Computed values

With MACE-MPA-0 (machine-learned potential), we obtain for Zr$_2$MoWO$_{10}$ (Cm) (remark: doubtful: the cell and its end members may not have kept one structure) a ΔH$_{mix}$ relative to ZrMoO$_5$ (Pm) and ZrWO$_5$ (Pm) of 0.456 meV per atom.